Calculations on the (100) surface of Zr4IrGa in I422 (13.2 Å film) with DFT (r2SCAN) yield an electronic density of states near the Fermi level (within about 0.2 eV) of 0.971 states/eV per atom. With BEEF-vdW, we obtain for N_S (next to 2 Mn and 1 Ni) in MnNiS₄ in Imma (6.25% N) (remark: not the ground state) an electronic density of states near the Fermi level (within about 0.4 eV) of 0.385 states/eV per atom, a spin polarization near the Fermi level of -10.95 %, a total spin moment per cell of 10.21 μ_B and a largest local spin magnetic moment μ_spin of 2.811 μ_B. Calculations on Ga₄AlAs₅ in Cm with HSE06@PBE yield a calculated band gap Eg of 1.49 eV. Experimentally, Al0.2Ga0.8As (alloy, F-43m) has a band gap of 1.76 eV (film, low temperature, -400 mV bias, photocurrent onset). With DFT (PBEsol), we obtain for the (110) surface of Ti5Ru3 in P4/mmm (10.8 Å film) an electron work function of 4.39 eV. With optB88-vdW, we obtain for neutral Biᵢ in ZrBi in P4/nmm (32-atom cell, Zr-rich) (remark: doubtful: it includes the strain energy of another functional's geometry) a defect formation energy of 7.02 eV. Calculations on Br_S (site 2 of 2) in Y₄CSeS₂ in P2/m (1 in 8) with hybrid DFT (HSE06) yield an electronic density of states near the Fermi level (within about 0.4 eV) of 0.244 states/eV per atom. Calculations on CaLa₂Ir (11-20) in R-3m (8.3 Å film) with optB88-vdW (remark: doubtful: it includes the strain energy of another functional's geometry) yield a surface energy γ of 1.05 J m-2. Calculations on Au₇CuAl₂ in I4/mmm with PET-OMAD-S (machine-learned potential) (remark: doubtful: it relaxed to a cell whose proportions differ from the given one's by over 8%) yield an elastic constant C44 of 45.26 GPa, a Voigt-Reuss-Hill Poisson ratio ν_VRH of 0.430, a speed of sound (longitudinal, polycrystalline) of 3.267 km s⁻¹, a polycrystalline shear wave velocity of 1.142 km s⁻¹ and a θD from the mean sound velocity of 150.0 K. With DFT (r2SCAN), we obtain for Ga3AlP4 in I-42m a cell length a of 5.459 Å and a lattice parameter c of 10.92 Å. With v2-sregTM, we obtain for neutral Hᵢ in BaCuZnAl in R3m (32-atom cell) an electronic density of states near the Fermi level (within about 0.4 eV) of 0.500 states/eV per atom. With HSEsol+SOC, we obtain for Ta₂NbWIr in Fmm2 (remark: doubtful: it includes the strain energy of another functional's geometry) an excess enthalpy over a mechanical mixture of I4/mmm Ta₂W₂Ir and I4/mmm Ta₂Nb₂Ir of -31.02 meV atom⁻¹. With SG4, we obtain for Y₈RuCu₂ (110) in C2/m (9.6 Å film) (remark: doubtful: it includes the strain energy of another functional's geometry) a surface energy γ of 1.19 J m-2. Calculations on Sc₃Ru₂Ni in P4/mmm with DFT (PBEsol) yield a K0 of 142 GPa. Calculations on neutral v_O (next to 6 Zn) in MgZn₂O₃ in P-3m1 (24-atom cell, from the pure elements) with DFT (PBEsol) yield a defect formation energy of 4.30 eV. Calculations on NaNiO₆I in P312 with hybrid DFT (HSE06) yield a calculated band gap Eg of 3.29 eV. With hybrid DFT (HSE06), we obtain for a neutral Ag-on-Ga antisite (site 1 of 3) in Sr3Ag2Ga7 in C2/m (36-atom cell, from the pure elements) (remark: doubtful: it includes the strain energy of another functional's geometry) a defect formation energy of 0.41 eV.